Computed values

Mo substituting for Ni at the Σ3 (111)[1-10] symmetric tilt grain boundary in CsCl-type NiAl, 1.76 solute atoms per nm² by LAK + Landauer transport (remark: the same calculation in r2SCAN missed its lab check on pure metals' clean boundaries; may not be converged) => impurity-induced excess boundary resistance (resistance × area) 0.32 fΩ m², area-specific resistance 1.04 fΩ m², mean electron reflection probability 52.8 %, specific Landauer conductance (per unit area) 0.5086 ×10¹⁵ S/m²